Computed values

With r²SCAN and r²SCAN+rVV10, we obtain for AlGaZnTe4 [I-4] (remark: signs depend on the cell's orientation) an electrons' part of the Pockels coefficient (r41) of -4.16 pm/V, an electrons' part of the Pockels coefficient (r63) of -4.21 pm/V, an electrons' part of the Pockels coefficient (r51) of 0.49 pm/V and an electrons' part of the Pockels coefficient (r13) of 0.49 pm/V.
Calculations on free holes in wurtz-stannite CdCu2SiSe4 with HSE06+SOC yield a highest power factor over relaxation time (with a coefficient of at least 100 microvolt per K, 300 K) of 5.2 ×10¹⁰ W/(m K² s).
With r²SCAN+SOC, we obtain for SnCd2GeP4 [I-4] (remark: The undoped crystal's own electrons and holes change the coefficient by 10 μV/K or more up to 10¹⁸ per cm³ at 900 K, and the second set's often at heavier doping and lower temperature too. Those values hang on the gap, and on giving electrons and holes the same relaxation time. r2SCAN usually makes a gap too narrow. HSE06 gives these bands a gap of 1.44 eV) a undoped Seebeck coefficient (a, 600 K) of -555 μV/K, a undoped Seebeck coefficient (a, 900 K) of -349 μV/K, a undoped Seebeck coefficient (c, 600 K) of -530 μV/K and a undoped Seebeck coefficient (c, 900 K) of -334 μV/K.
With r²SCAN+SOC, we obtain for mobile electrons in InCuS2 [R3m] (remark: The undoped crystal's own electrons and holes change the coefficient by 10 μV/K or more up to 10²⁰ per cm³ at 300 K, up to 10²⁰ at 600 K and up to 10²⁰ at 900 K, and the second set's often at heavier doping and lower temperature too. Those values hang on the overlap, and on giving electrons and holes the same relaxation time. r2SCAN can close a real gap. HSE06 gives these bands a gap of 0.02 eV) a Seebeck coefficient at 900 K (doping 1e+18 per cm³) of -13 μV/K, a Seebeck coefficient at 900 K (doping 1e+19 per cm³) of -15 μV/K, a Seebeck coefficient at 900 K (doping 1e+20 per cm³) of -35 μV/K and a Seebeck coefficient at 900 K (doping 1e+21 per cm³) of -70 μV/K.